orthorhombic perovskite BaTiO3 (010) with a hexagonal Nb2AlC (0001) overlayer by r2SCAN+rVV10 with HSE06 band edges (remark: this method failed a lab check: a barrier's change between two metals on one substrate) → n-type SBH 0.150 eV, p-type SBH 3.36 eV
Fm-3m Al(111) on Fd-3m SrPd2(111) by r2SCAN+rVV10 → interface separation energy 2.53 J/m2, shortest interatomic distance across the interface 2.48 Å, contact potential V_c 1.14 eV
F-43m ZnTe(100) on I-4m2 KGa3(112) by r2SCAN+rVV10 with HSE06 band edges → valence band offset ΔE_v (positive if lower in KGa3) -0.632 eV, conduction band offset ΔE_c (positive if lower in KGa3) 0.883 eV
rutile-type IrO2 (100)/orthorhombic AlGaN2 (100) [wurtzite (11-20)] interface by r2SCAN+rVV10 (remark: this method failed a lab check: work of separation) → interface separation energy 2.53 J/m2
hexagonal Tm (0001)/tetragonal MgF2 (100) interface by r2SCAN+rVV10 → shortest interatomic distance across the interface 2.18 Å, interface dipole potential -0.628 eV
emplectite BiCuS2 (001)/B1 MgO (100) heterojunction by r2SCAN+rVV10 with HSE06 band edges → valence band offset ΔE_v (positive if lower in MgO) 0.593 eV, conduction band offset ΔE_c (positive if lower in MgO) -4.90 eV
bilayer Mn2Ga2S5 by r2SCAN+rVV10 → normal interface stiffness (K_nn) 44.1 GPa/nm, k_s 12.3 GPa/nm, vdW gap between facing atomic planes 3.17 Å
P4/mmm FeNi(001) on Pm-3m KTaO3(100) by r2SCAN+rVV10 (remark: this method failed a lab check: work of separation) → interface separation energy 0.618 J/m2
cubic GaP (110)/cubic LaAlO3 (110) heterojunction, fit 2 by r2SCAN+rVV10 with HSE06 band edges → valence band offset ΔE_v (positive if lower in LaAlO3) 3.20 eV, conduction band offset ΔE_c (positive if lower in LaAlO3) 0.544 eV
monolayer ZrNBr stacked on monolayer GaSe by HSE06 with r2SCAN's spin-orbit shift → calculated energy gap of GaSe 2.98 eV, calculated energy gap of ZrNBr 2.58 eV
W4V4Ti3ScB8C4 [Pmm2] by r²SCAN → formation energy from the elements -0.75 eV/atom
C2/c BiVO4(11-1) on C2/c NdNbO4(110) by r2SCAN+rVV10 → interface separation energy 1.45 J/m2, shortest interatomic distance across the interface 2.25 Å, interface dipole potential 1.23 eV